First-principles data

Q: What does DFT (r2SCAN) give for P substituting for C adjacent to N substituting for C (P_C–N_C) in 4H-silicon carbide (4H polytype, charge 0, Cs symmetry, atom: the defect's N, with 4 Si as neighbours)?
A: The Einstein frequency along the stiffest axis (all other atoms fixed) is 684 cm⁻¹, the ν̃_E (intermediate-stiffness axis, all other atoms fixed) is 531 cm⁻¹ and the single-atom vibrational frequency in the softest direction with all other atoms frozen is 485 cm⁻¹.

Task: estimate the DFT (r2SCAN) result for an As dangling bond (backed by one As, one Ga and one In) with added H near the interface of Al2O3 on As-terminated In0.5Ga0.5As(001) (d = 0.9 Å into In0.5Ga0.5As, interface 1: upper As-term. In0.5Ga0.5As(001)/Al2O3) (remark: one site in one model; one charge is only metastable; a lower structure may be missing; includes a wider rearrangement of the stack; the defect moves or rebonds away from this site; the same calculation in HSE06 missed its lab check).
Answer: ε(0/-2) − E_VBM, In0.5Ga0.5As 0.33 eV and ε(-1/-2) − E_VBM, In0.5Ga0.5As -0.18 eV

Q: What does rev-vdW-DF2 give for Ti(CH3)CpCl2 adsorbed on Al-terminated γ-TiAl(110)?
A: The minimum Ti(ads)-Ti(surf) bond distance is 2.69 Å, the shortest adsorbate-to-substrate Ti–Al bond distance is 2.75 Å, the shortest adsorbate-to-substrate C–Al bond distance is 2.16 Å, the shortest adsorbate-to-substrate Cl–Al bond distance is 2.40 Å, the longest Ti–C bond in the adsorbed species is 2.65 Å and the maximum C-C bond length within the adsorbate is 1.46 Å.

Q: What does r2SCAN with HSE06 band edges give for F substituting for N (F_N) in wurtzite gallium(III) nitride (remark: a further charge may be stable)?
A: The most positive stable charge state is 2 e and the minimum stable charge state is 0.00 e.

Q: What does LAK on r2SCAN geometries give for an O atom (bonded to 3 In at 1.99 to 2.11 Å) in amorphous In2O3 (no defects, quench #3) (remark: such values missed their lab check; a learned potential made the glass)?
A: The ¹⁷O C_Q is 4.61 MHz.

Task: estimate the harmonic transition-state theory on RPBE//rev-vdW-DF2 result for the reaction SiCH3* + H* → CH4* + Si* on Si-terminated TaSi2(10-12).
Answer: base-10 logarithm of the per-site forward rate constant in s⁻¹ at 200 °C and unit coverages -8.8, base-10 logarithm of the per-site forward rate constant in s⁻¹ at 300 °C and unit coverages -4.9, base-10 logarithm of the per-site forward rate constant in s⁻¹ at 400 °C and unit coverages -2.1 and log₁₀(k_−1/s⁻¹), reverse step, per site with θ = 1 for each reacting adsorbate, T = 300 °C -5.0

Q: What does r2SCAN-D4/SMD//B3LYP-D4 give for the aqueous cleavage of the Sn-O bond of Sn(OH)3-OSi(OH)3 (a cluster model of a silicate of Sn) by HF (3 further explicit waters, etchant at 1 mol/L, a path on which the metal first binds the new group) (remark: this method missed its lab check; the change with temperature is unreliable; the metal has fewer neighbors than in many solids, so may react far more easily than its film; the metal may hold too few waters; ωB97M-V's barriers on metals are below measured ones; forms with a further bridge, which can be much lower, were left out)?
A: The log10 k (Eyring, per bond, k in s⁻¹, 80 °C, 1 M etchant) is 5.5.

Task: estimate the scalar-relativistic CCSD(T) result for an isolated system of one neutral magnesium atom and one neutral silver atom (lowest electronic state obtained, classical binary collision, repulsive part of the potential only, energy in the centre-of-mass frame) (remark: not checked against measurements).
Answer: transport cross section at 100 eV 3.64 Å², transport cross section at 300 eV 2.18 Å², transport cross section at 1000 eV 1.07 Å² and transport cross section at 3000 eV 0.510 Å²

Q: What does ωB97X-D3(BJ) give for the gas-phase oxidative addition Ru(CO)3 + N2H4 → Ru(NH2)2(CO)3 (remark: spin-contaminated)?
A: The entropy of activation at 298 K and 1 bar (singlet pathway, from separated reactants) is -179.7 J/(mol K) and the ΔE_ZPE (singlet TS minus separated reactants) is -2.5 kJ mol⁻¹.

Task: estimate the DFT (r2SCAN) result for a C dangling bond (backed by three Si, a C adatom over a second-layer C) near the interface of SiO2 on the polar faces of 4H-SiC (0.4 Å into the amorphous SiO2 from interface 1, the Si face, (0001), of 4H-SiC against SiO2, Fermi level at the VBM of 4H-SiC, against H2 molecules) (remark: one site in one model; not checked against measurements).
Answer: defect formation energy from the H-passivated site, charge state +1 0.24 eV, defect formation energy from the H-passivated site, charge state 0 2.25 eV and defect formation energy from the H-passivated site, charge state -1 5.09 eV

Task: estimate the LC-ωPBE-D3(BJ)/SMD//B3LYP-D4 result for the aqueous reaction in which the HO2⁻ anion oxidizes the gallium–phosphorus bond of the GaP model cluster Ga(OH)2(H2O)-PH2 (3 more waters included explicitly, 1 mol dm⁻³ etchant, oxidation proceeds stepwise) (remark: this method missed its lab check; the change with temperature is unreliable; B3LYP-D4 and ωB97M-V disagree, so the saddle may be misplaced; the metal has fewer neighbors than in many solids, so may react far more easily than its film; the metal may hold too few waters; ωB97M-V's barriers on metals are below measured ones).
Answer: log10 k (Eyring, per bond, k in s⁻¹, 80 °C, 1 M etchant) -5.3

Task: estimate the DFT (r2SCAN) result for an O atom (bonded to 2 In and 1 Ga; 3.98 Å from the defect) at an O vacancy (charge +2; the missing O was bonded to 2 Ga and 1 Zn; nearest metals Ga at 1.9 Å, Zn at 1.9 Å, Ga at 2.0 Å, Zn at 3.2 Å and Zn at 3.3 Å) in a-InGaZnO4 (cooling rate 3 K/ps) (remark: not checked against measurements; a learned potential made the glass; without the cell's charged background, about 0.2 eV higher per unit of positive charge; with the core hole its sign may differ).
Answer: initial-state O 1s core-level binding energy shift relative to the O average in the defect-free film 0.13 eV and O 1s binding energy shift without final-state effects, relative to the same atom in the absence of the defect 0.14 eV

Q: What does CCSD(T)//ωB97X-D3(BJ) give for gaseous PH2Me (name: methylphosphine)?
A: The first vertical ionization energy is 9.70 eV.

Q: What does a mean-field microkinetic model on rev-vdW-DF2 (worse than guessing on published processes) give for two-step thermal ALD of Ru on Ru(10-15) with a Ru(ethylbenzene)(1,3-CHD) half-cycle followed by the H2O half-cycle (doses: 10 Pa for 2 s then 100 Pa for 10 s, with 5 s purges, PhEt: ethylbenzene, chd: 1,3-cyclohexadiene) (remark: this model missed its lab check; every site acts as a step edge in the model; the precursor already loosens a ligand as it lands; the model has no sink for the precursor's carbon, so any that stays limits growth; no growth of Ru; that may be false, as this functional puts deposition too far uphill)?
A: The net Ru atom uptake per ALD cycle at 100 °C is 0.13 atoms/nm².

Q: What does hybrid DFT (HSE06) give for Ti on Si's site in β-Si3N4 [P63/m] (charge -1, spin 1/2, about Cs symmetry, nucleus: N with 2 Si at 1.67 Å and 1 Ti at 1.94 Å, 1.94 Å from the atom with the most spin)?
A: The smallest-magnitude principal value of the ¹⁴N hyperfine tensor is -3.31 MHz, the ¹⁴N principal hyperfine coupling constant (middle by magnitude) is -4.42 MHz, the ¹⁴N HFC tensor principal value of greatest magnitude is -5.95 MHz and the core-polarization contribution to the ¹⁴N isotropic hyperfine coupling constant is 0.36 MHz.

Q: What does r2SCAN+rVV10 give for a C atom (bonded to 3 H and Ga, and to Ti of the surface; one of 2 alike) of intact adsorbed GaMe3 on pristine (001) facet of C54-type TiSi2 (surface concentration Γ = 0.64 nm⁻²) (remark: the thin slab distorts; the surface is metastable, as it has a lower form; at best metastable, as a reacted form is lower)?
A: The shortest C–H bond is 1.09 Å, the longest C–H bond length is 1.11 Å, the interatomic distance between bonded C and Ga atoms is 2.04 Å, the distance from adsorbate C to the bonded surface Ti atom is 2.62 Å and the height h above the top non-H atom of the adsorbate-free slab is 2.6 Å.